HISS + transition-state theory with r2SCAN prefactors gives interstitial H in amorphous InGaZnO4 (cooled at 3 K/ps) (168-atom sample no. 7) (remark: a learned potential made the glass; the activation energy is too high, to judge by measurements) a log10 of the defect diffusivity in cm²/s, charge +1, 100 °C of -15.5, a log10 of the defect diffusivity in cm²/s, charge +1, 200 °C of -12.6, a log10 of the defect diffusivity in cm²/s, charge +1, 300 °C of -10.7 and a log10 of the defect diffusivity in cm²/s, charge +1, 400 °C of -9.4.